At the rev-vdW-DF2 level, an ordered monolayer of the carboxylic acid C7H6O2 (R-COOH → RCOO* + H*, R = phenyl, H* on a surface anion) on bare (0001) surface of α-Al$_2$O$_3$ (packing density 3.41 molecules/nm², 2 per supercell) (remark: this kind of calculation missed its lab check; such tilts were far too large) shows a mean tilt of the tails from the surface normal of 27.5 degrees.
According to rev-vdW-DF2, an ordered monolayer of the phosphonic acid C4H11O3P (R-PO(OH)2 → RPO3H* + ½ H2, R = butyl) on clean tantalum (110) surface (packing density 3.72 molecules/nm², 2 per supercell) (remark: this kind of calculation missed its lab check; such tilts were far too large) has a mean tilt of the tails from the surface normal of 59.5 degrees.
According to rev-vdW-DF2, an ordered monolayer of the carboxylic acid C5H10O2 (R-COOH → RCOO* + H*, R = butyl, H* on a surface anion) on bare m-HfO$_2$(001) surface (packing density 2.53 molecules/nm², 2 per supercell) (remark: this kind of calculation missed its lab check; such tilts were far too large; includes a rearrangement of the surface) has a mean tilt of the tails from the surface normal of 63.5 degrees.
At the rev-vdW-DF2 level, an ordered monolayer of the alcohol C4H10O (R-OH → RO* + ½ H2, R = butyl) on clean tungsten (110) surface (packing density 4.04 molecules/nm², 2 per supercell) (remark: this kind of calculation missed its lab check; such tilts were far too large) shows a mean tilt of the tails from the surface normal of 40.5 degrees.
According to rev-vdW-DF2, an ordered monolayer of the aminosilane C15H35NOSi (O-H* + R-SiMe2(NMe2) → O-SiMe2R* + HNMe2, R = 11-hydroxyundecyl) on α-quartz SiO$_2$(0001) surface with a geminal silanol density of 9.7 nm⁻² (packing density 1.95 molecules/nm², 2 per supercell) (remark: this kind of calculation missed its lab check; such tilts were far too large) has a mean tilt of the tails from the surface normal of 66 degrees.
At the rev-vdW-DF2 level, an ordered monolayer of the thiol C12H10S (R-SH → RS* + ½ H2, R = biphenyl-4-yl) on bare Mo(110) (4.09 molecules per nm², 2 per cell) (remark: this kind of calculation missed its lab check; such tilts were far too large) shows a mean tilt of the tails from the surface normal of 24 degrees.
At the rev-vdW-DF2 level, an ordered monolayer of the phosphonic acid C10H6F17O3P (R-PO(OH)2 → RPO3H* + H*, R = 1H,1H,2H,2H-perfluorodecyl, H* on a surface anion) on clean TiO$_2$ anatase (101) (packing density 2.07 molecules/nm², 2 per supercell) (remark: this kind of calculation missed its lab check; such tilts were far too large) shows a mean tilt of the tails from the surface normal of 59.5 degrees.
According to rev-vdW-DF2, an ordered monolayer of the amine C12H27N (R-NH2 → RNH2*, R = dodecyl) on bare monoclinic WO3(001) (3.69 molecules per nm², 2 per cell) (remark: this kind of calculation missed its lab check; such tilts were far too large) has a mean tilt of the tails from the surface normal of 49.5 degrees.
At the rev-vdW-DF2 level, an ordered monolayer of the thiol C6H6S (R-SH → RS* + ½ H2, R = phenyl) on clean ruthenium (0001) surface (packing density 3.97 molecules/nm², 2 per supercell) (remark: this kind of calculation missed its lab check; such tilts were far too large) shows a mean tilt of the tails from the surface normal of 7 degrees.